Computed values

| Formula | Symmetry | System | Method | Substitutional energy [eV] |
|---|---|---|---|---|
| A15 Nb₃Al | Pm3̄n, #223 | substitutional lead impurity at the aluminum site, substituted fraction x = 1/8 | SevenNet-0 (machine-learned potential) | 1.2 |